DFT results

With DFT (r2SCAN), we obtain for an In atom (bonded to 5 O at 2.10 to 2.19 Å) in a-InGaZnO₄ at a low density of 5.24 g/cm³ (no defects, quench #8) (remark: such values missed their lab check, which had only other elements; a learned potential made the glass) a ¹¹⁵In nuclear quadrupole coupling constant (C_Q) of 337 MHz and an asymmetry η_Q of the quadrupole coupling tensor of 0.34.